{"formula": "the reaction AlI2* + CuCl* → AlClI2* + Cu* on Al/Cu-terminated η2-CuAl(001) (axes b < c < a)", "xc": "rev-vdW-DF2", "Cu-Cl distance in the transition state (breaking bond) [Å]": 2.52, "Al-Cl distance in the transition state (forming bond) [Å]": 2.92, "magnitude of the transition state's imaginary frequency (rigid slab) [cm-1]": 72, "net Bader charge on the adsorbate in the transition state [e]": -0.76, "zero-point correction to the forward barrier [eV]": -0.01}